Calculated properties

According to r2SCAN, Cs2CuSb (Cmcm) (temperature: 600, doping: 20) has a Fermi surface complexity factor at 600 K for an electron concentration of 10²⁰ cm⁻³ of 5.8, a ratio of the maximum n-type power factor along the best axis to the worst-axis power factor at the same carrier concentration and 600 K of 2.4, a p-type N_v*K* at 600 K and a carrier density of 10²⁰ cm⁻³ of 0.7 and a peak σS² along the most favourable axis relative to σS² along the least favourable axis at equal p-type doping (600 K) of 9.2.